crystal & system & method & bond length of the newly formed Cl–Zr bond in the product state [angstrom] \\
\hline
β-ZrF4 (100) surface & ligand transfer F* + SiCl3(CH3) → Cl* + SiFCl2(CH3), which hands Cl to a top Zr atom (originally bonded to 6 F), periodic surface cell, 1.54 nm² in area & r²SCAN+rVV10 & 2.32 \\